DFT results

compound & symmetry & theory & result \\
\hline
ZnInAlO4 & Cmcm & first-order quasi-harmonic phonons in HSE06 (with r2SCAN's k-mesh correction) & proportion of the positive thermal expansion contribution cancelled by negative-Grüneisen phonons at 300 K in HSE06 3 % \\
ZnGaAlTe4 & I-4 & first-order quasi-harmonic phonons in HSE06 (with r2SCAN's k-mesh correction) & proportion of the positive thermal expansion contribution cancelled by negative-Grüneisen phonons at 300 K in HSE06 2 % \\
defect chalcopyrite ZnAl2Te4 & - & first-order quasi-harmonic phonons in HSE06 (with r2SCAN's k-mesh correction) & proportion of the positive thermal expansion contribution cancelled by negative-Grüneisen phonons at 300 K in HSE06 2 % \\
TmMoO4 & C2/c & DFT-HSE06 & proportion of the positive thermal expansion contribution cancelled by negative-Grüneisen phonons at 300 K in HSE06 0.00 %; average linear thermal expansion coefficient at 300 K (HSE06, full QHA) 8.4 ppm/°C; relaxation strength for thermoelastic damping at 300 K from HSE06 10.61 parts per thousand \\